DFT results

crystal & space group & system & method & remark & calculated VBM–CBM gap [eV] \\
\hline
CaRuNiGa2 & I-4m2, no. 119 & - & vdW-DF2 & - & 0.0 \\
MgPb2I6 & C2/m & sheet, 3 layers & HSE06+D3 & - & 3.2 \\
ordered Mg0.5Zn0.5S & I-42d, no. 122 & - & HSE06 hybrid DFT & - & 3.9 \\
Zr4N3 & I4/mmm & - & r2SCAN meta-GGA & - & 0.0 \\
PdSe2 & - & (11-20) film, ≈8 Å thick, Pd → Pt substitution at the outermost Pd sites & HISS & - & 0.0 \\
Mo3RuCo2Si3 & P3m1, no. 156 & - & HSEsol & - & 0.0 \\
Sr5Mg & - & (10-10) film, ~12 Å slab cut parallel to {11-20} of the hexagonal parent structure, with Ba occupying the outermost Sr sites & HSEsol & - & 0.0 \\
CdZn4S4Se & I-4m2 & (100) surface, 7.8 Å film & HSE06 hybrid DFT & - & 3.0 \\
Zn2Ga2Al3 & C2/m, no. 12 & (100) face, 5.7 Å slab & HSE06 hybrid DFT & - & 0.0 \\
Mg3Y2Sc & P4/mmm, no. 123 & (110) face, 10.4 Å slab & DFT-LDA & - & 0.0 \\
TaMo & I4/mmm, no. 139 & - & r2SCAN meta-GGA & - & 0.0 \\
Ca3Pt4Si2 & C2/m, no. 12 & (010) face, 6.4 Å slab & DFT (PBEsol) & - & 0.0 \\
MgMnP & P4/nmm, no. 129 & (100) face, 7.4 Å slab & PBEsol+DMFT & - & 0.0 \\
ordered Hf0.5Zr0.5Ir2 & F-43m, no. 216 & - & HSE12s & - & 0.0 \\
ScSeS & P21, no. 4 & - & HSE06 hybrid DFT & doubtful: the cell's symmetry or starting geometry may have kept it from a lower structure & 1.5 \\
Zr2Sn & I4/mcm & (101) surface, 6.6 Å film & optB88-vdW & - & 0.0 \\